Simulation summary

formula, symmetry, case, theory, remark, result
GeSi2N4, Pm, "gallium replacing germanium (Ga_Ge) (site 1 of 2), 1 in 4", DFT (PBE), "doubtful: the moment doesn't fit the electron count, so bands are partly filled on this k-mesh", computed widest gap near the Fermi level 3.768 eV; computed gap between filled and empty levels 0.000 eV
BiSbSeTe2, -, "lead replacing bismuth (Pb_Bi) in a sheet, 1 in 4", DFT (LDA), "doubtful: the moment doesn't fit the electron count, so bands are partly filled on this k-mesh", computed widest gap near the Fermi level 0.637 eV; computed gap between filled and empty levels 0.000 eV
Cd5HgTe6, P3m1, "neutral Te vacancy (site 1 of 6), 36-atom cell", optB88-vdW, -, computed widest gap near the Fermi level 0.891 eV; computed gap between filled and empty levels 0.891 eV
ZrS2 (zirconium(IV) sulfide), -, "neutral zirconium vacancy (V_Zr) in a sheet, under -0.75% of biaxial strain in its plane, 36-atom cell", hybrid DFT (HSE06), -, computed widest gap near the Fermi level 0.817 eV; net spin moment of the cell 4 μB; largest spin moment on one atom 0.368 μB
Ga4TeSe3, P3m1, "chlorine replacing selenium (Cl_Se) (site 2 of 3), 1 in 12", RPBE+D3, doubtful, computed widest gap near the Fermi level 0.363 eV
B2AsSb, P-4m2, "Sn substituting for As, 1 in 8", PW91, "doubtful: the k-points may have missed a band edge, or a crossing of bands", computed widest gap near the Fermi level 0.906 eV; computed gap between filled and empty levels 0.000 eV
CdMg2O3, I-4m2, -, PBE+U, -, computed widest gap near the Fermi level 1.501 eV; computed gap between filled and empty levels 1.501 eV
cubic lithium zinc antimonide, -, -, DFT (PBEsol), -, computed widest gap near the Fermi level 0.757 eV; computed gap between filled and empty levels 0.757 eV